Calculated properties

| Compound | Case | Method | ¹⁴N Fermi contact hyperfine constant [MHz] | Nitrogen-14 anisotropic hyperfine parameter (A∥ − a)/2 [MHz] | ¹⁴N nuclear quadrupole coupling constant [MHz] | N↑ − N↓ in the atom's Voronoi cell [electrons] |
|---|---|---|---|---|---|---|
| w-aluminum nitride | Ta atom occupying an Al lattice site, charge 0, spin 1, about C3v symmetry, nucleus: N with 3 Al at 1.86 to 1.89 Å and 1 Ta at 2.04 Å, 2.04 Å from the atom with the most spin, mean of 3 alike | DD-PBE0 on HSE06 geometries | -1.32 | 1.31 | 0.53 | 0.084 |